CaSrSb (I4/mmm, no. 139), at 2 GPa by LDA+SOC -> volume 30.4 Å³ per atom